First-principles data

We ran r2SCAN+rVV10 on the reaction Ga(CH3)3(g) → Ga(CH3)2* + CH3* (dissociative adsorption; Ga(CH3)2 goes to the P atom and CH3 to the In atom) at two top atoms that face each other across a trough (bare In and bare P) on clean InP(110) surface (slab area 1.47 nm² per cell) and found that its change in zero-point energy from the adsorbed initial state to the transition state is -0.02 eV, its change in zero-point energy from the separated reactants to the transition state is 0.00 eV, its zero-point energy correction to the adsorption energy before reaction is 0.02 eV and its zero-point correction to the overall reaction energy from separated reactants to product is 0.02 eV.

We ran r2SCAN+rVV10 on the reaction Ga-O-H* + LaCp3 → Ga-O-La(C5H5)2* + CpH (next cycle's ligand exchange; following O-H* + GaMe3 → O-GaMe2* + CH4 and then O-GaMe2* + H2O → O-GaMe(OH)* + CH4 and then O-GaMe(OH)* + H2O → O-Ga(OH)2* + CH4; the grafted Ga is bonded to one O and one OH of the surface) on hydroxylated α-cristobalite SiO2(101) (single silanols, 4.9 OH/nm²) (slab area 1.63 nm² per cell) (remark: the reference surface relaxed to a lower form; the starting fragment isn't quite the equation's) and found that its change in zero-point energy from the adsorbed initial state to the transition state is -0.15 eV, its change in zero-point energy from the separated reactants to the transition state is -0.14 eV, its zero-point energy correction to the adsorption energy before reaction is 0.01 eV and its change in zero-point energy from isolated reactants to isolated products is -0.06 eV.

When the reaction Sn (adatom) + Si (top layer) → Sn (top layer) + Si (adatom) (an adatom's exchange into the top layer) on clean (2×1)-reconstructed Si0.5Ge0.5(001) under −2.0% epitaxial strain, matched to Si (periodic surface cell, 2.36 nm²) is calculated with r2SCAN+rVV10 (remark: a structure isn't fully relaxed; one random arrangement of the alloy), the zero-point correction to the activation barrier is -0.03 eV.

When the etch step (*N)2(*NH)SiH + HCl(g) → (*N)2(*NH)SiCl + H2(g) (HCl replacing H) on β-Si3N4(0001) with 6.0 NH2 and 6.0 NH per nm² (1.50 nm² cell) is calculated with r2SCAN+rVV10 (remark: a proton is already shared or passed in the adsorbed state), the ΔE_ZPE, adsorbed reactant to TS is -0.12 eV and the ZPE correction to the reactant adsorption energy is 0.15 eV.

When the reaction SiH4(g) → SiH3* + H* (dissociative adsorption) at two top atoms that face each other across a trough (bare Si and bare Si) on otherwise H-terminated Si(110) (periodic surface cell, 1.25 nm²) is calculated with r2SCAN+rVV10, the change in activation energy on including ZPE, with the adsorbed state as the initial state is -0.05 eV, the ΔE_ZPE of the TS with respect to the separated reactants is -0.03 eV, the zero-point energy correction to the adsorption energy before reaction is 0.02 eV and the zero-point vibrational contribution to the energy of reaction, with the separated reactants as the zero of energy and the product as the final state is 0.06 eV.

We ran r2SCAN+rVV10 on the reaction NH3(g) → NH2* + H* (dissociative adsorption; NH2 goes to the Ge atom and H to the Sn atom) at the two atoms of one dimer (bare Ge and bare Sn) on clean Ge(001)-(2×1) (periodic surface cell, 2.56 nm²) and found that its change in activation energy on including ZPE, with the adsorbed state as the initial state is -0.22 eV, its ΔE_ZPE of the TS with respect to the separated reactants is -0.10 eV, its zero-point energy correction to the adsorption energy before reaction is 0.13 eV and its zero-point vibrational contribution to the energy of reaction, with the separated reactants as the zero of energy and the product as the final state is -0.07 eV.

When the etch step CH3Cl(g) → CH3 (on 1 Al and 2 Ru) + Cl (on 2 Ru) (CH3Cl breaking its C-Cl bond) on bare RuAl(110) (1.00 nm² cell) is calculated with r2SCAN+rVV10 (remark: r2SCAN+rVV10's magnetism here may be an artefact), the ZPE(TS) − ZPE(adsorbed state) is -0.12 eV, the ZPVE correction to the saddle-point energy relative to isolated reactants is -0.09 eV and the zero-point correction to the adsorption energy before reaction is 0.03 eV.

We ran r2SCAN+rVV10 on the reaction InMe3 → InMe2* + Me* (dissociative adsorption) on O(2×1)/W(110) (θ = 0.50 ML, threefold hollow) (periodic surface cell, 1.13 nm²) and found that its change in activation energy on including ZPE, with the adsorbed state as the initial state is 0.00 eV, its ΔE_ZPE of the TS with respect to the separated reactants is 0.00 eV, its zero-point energy correction to the adsorption energy before reaction is 0.00 eV and its zero-point vibrational contribution to the energy of reaction, with the separated reactants as the zero of energy and the product as the final state is 0.07 eV.